glassy InGaZnO4, In atom (bonded to 5 O; 3.52 Å from the defect) at interstitial H (charge -1; as H on metal; nearest metals Ga at 1.6 Å, Zn at 1.8 Å, Ga at 2.9 Å, In at 3.0 Å and Ga at 3.2 Å)
functional: r²SCAN
remark: such values missed their lab check, which had only other elements; a learned potential made the glass; usually not the lowest form at this charge
quadrupole coupling C_Q of ¹¹⁵In: 131 MHz
field-gradient asymmetry η: 0.37